Calculated properties

HISS gives TlY3N2 (P63/mmc) a calculated bandgap energy Eg from HISS of 0.00 eV.